Calculated properties

Compound	Symmetry	Case	Functional	E_vac − EF [eV]
CaMg₅Y₄(110) surface	P4/mmm	10.7 Å film	DFT (PBEsol)	3.5
YAu₂(001) surface	I4/mmm	4.5 Å film	vdW-DF3-opt2	4.8
Co₃AuSn₂(101̄0) surface	P3̄m1	11.2 Å film	r2SCAN meta-GGA	4.4
MnIr3	Pm-3m	(111) surface, 4.4 Å film	BEEF-vdW	5.1